Computed values

With PBEsol, we obtain for C incorporated on the Ga sublattice (C_Ga) in cubic GaSb (q = +1) (remark: the host's gap nearly or wholly closes in this functional; sensitive to a small gap between the defect's levels) a C–Sb stretching force constant for the 4 nearest Sb neighbors of 4.1 eV/Å².